At the PBEsol+SOC level, Cu4NiRh (space group P4/mmm, no. 123) shows a calculated band gap of 0.00 eV.
According to DFT-HSE06, the (100) surface of Y3Fe2B2N3 (space group I4/mmm) (5.1 Å film) has a calculated band gap of 0.00 eV.